Calculated properties

## SiO2 on Si(001), model 2, Si dangling bond (backed by three Si, a centre of the Pb family) near the interface, 1.2 Å into the Si from interface 2, total charge 0, reaction: Si-H + HF → Si-F + H2
HSE06 results
remark: one path at one site in one model; not checked against measurements
energy of the initial state relative to the neutral passivated site alone and HF in the gas: 0.12 eV
reaction energy from separated reactants to separated products: -0.57 eV

## •Ga≡N3 defect near the interface of SiO2 on polar-face GaN, 0.7 Å into the GaN from interface 1, the Ga face, (0001), of GaN against SiO2, total charge 0, reaction: Ga-H + HF → Ga-F + H2
r2SCAN results
remark: one path at one site in one model; the H2 is bound to the site; an end point may not be fully relaxed; not checked against measurements
energy of the initial state relative to the neutral passivated site alone and HF in the gas: -0.22 eV
reaction energy from separated reactants to separated products: -0.68 eV

## As DB (AsGaIn back-bonded) near Al2O3/In0.5Ga0.5As(001) with As termination, 1.3 Å into the In0.5Ga0.5As from interface 1, the upper As-terminated (001) face of In0.5Ga0.5As against Al2O3, total charge 0, reaction: As-H + HF → As-F + H2
r2SCAN+rVV10 results
remark: one path at one site in one model; an end point may not be fully relaxed; the path dips below its start; not checked against measurements
energy of the initial state relative to the neutral passivated site alone and HF in the gas: -0.28 eV

## Si_3≡C• defect near the interface of SiO2 on the polar faces of 4H-SiC, 0.8 Å into the 4H-SiC from interface 2, the C face, (000-1), of 4H-SiC against SiO2, total charge 0, reaction: C-H + HF → C-F + H2
r2SCAN+rVV10 results
remark: one path at one site in one model; not checked against measurements
energy of the initial state relative to the neutral passivated site alone and HF in the gas: -0.40 eV
energy of the transition state relative to the neutral passivated site alone and HF in the gas: 4.80 eV
energy of the final state relative to the neutral passivated site alone and HF in the gas: 1.79 eV
reaction energy from separated reactants to separated products: 1.81 eV

## •Ga≡N3 defect near the interface of Si3N4 on polar-face Al0.25Ga0.75N, 0.6 Å into the Al0.25Ga0.75N from interface 1, the metal face, (0001), of Al0.25Ga0.75N against Si3N4, total charge 0, reaction: Ga-H + HF → Ga-F + H2
HISS results
remark: one path at one site in one model; the bonds that change differ from those named; the start was held apart, and is no minimum; not checked against measurements
energy of the initial state relative to the neutral passivated site alone and HF in the gas: 2.03 eV

## a Ge dangling bond (backed by two Ge and one O) near the interface of GeO2 on Ge(001), 0.9 Å into the Ge from interface 1, total charge 0, reaction: Ge-H + HF → Ge-F + H2
r2SCAN+rVV10 results
remark: one path at one site in one model; not checked against measurements
energy of the initial state relative to the neutral passivated site alone and HF in the gas: -0.36 eV
energy of the transition state relative to the neutral passivated site alone and HF in the gas: 1.19 eV
energy of the final state relative to the neutral passivated site alone and HF in the gas: -0.45 eV
reaction energy from separated reactants to separated products: -0.45 eV

## Si dangling bond (Ge, O, Si back bonds) near the interface in HfO2/SiO2/Si0.75Ge0.25(001) strained to match Si, 0.6 Å into the Si0.75Ge0.25 from interface 1, the upper (001) face of Si0.75Ge0.25 against SiO2, total charge 0, reaction: Si-H + HF → Si-F + H2
r2SCAN+rVV10 results
remark: one path at one site in one model; not checked against measurements
energy of the initial state relative to the neutral passivated site alone and HF in the gas: 0.29 eV
energy of the transition state relative to the neutral passivated site alone and HF in the gas: 1.05 eV
energy of the final state relative to the neutral passivated site alone and HF in the gas: -1.31 eV
reaction energy from separated reactants to separated products: -1.31 eV

## Si0.75Ge0.25(001)/SiO2 interface with Si0.75Ge0.25 pseudomorphically strained to Si, Si dangling bond (backed by two Si and one Ge, a model of the Pb1 centre) near the interface, 1.0 Å into the Si0.75Ge0.25 from interface 1, total charge 0, reaction: Si-H + HF → Si-F + H2
r2SCAN+rVV10 results
remark: one path at one site in one model; the reactants have a lower arrangement; not checked against measurements
energy of the initial state relative to the neutral passivated site alone and HF in the gas: -0.26 eV